Calculated properties

| Formula | Symmetry | System | Method | Mean density of states in a window of roughly ±0.2 eV centred on E_F [states/eV per atom] |
|---|---|---|---|---|
| YScTi2V2Ir4 | C222 | -4.5% biaxial strain in the (001) plane, other dimensions held | r²SCAN+SOC | 0.596 |